First-principles data

crystal & case & functional & remark & mean phonon thermal conductivity at 300 K calculated with the r2SCAN functional [W/(m·K)] & smallest principal value of the lattice thermal conductivity tensor at 300 K from the Boltzmann transport equation with r²SCAN [W/(m·K)] & max/min LTC anisotropy at 300 K (DFT-r2SCAN + BTE) \\
\hline
GdAlO$_{3}$ perovskite & temperature: 300 & Boltzmann equation in r2SCAN & without scattering by spins & 10.1 & 8.94 & 1.24 \\